amorphous InGaZnO4 generated with a cooling rate of 270 K/ps, O atom (bonded to 3 In and 1 Ga at 1.87 to 2.38 Å), defect-free, quenched sample 7 | r2SCAN with semicore states (remark: such values missed their lab check; a learned potential made the glass) | C_Q (e²qQ/h) of ¹⁷O: 2.89 MHz